According to HSE, a nickel atom occupying a titanium lattice site in cubic TiAl₃ (25% Ni-doped) has an electronic density of states near the Fermi level (within about 0.4 eV) of 0.269 states/eV per atom.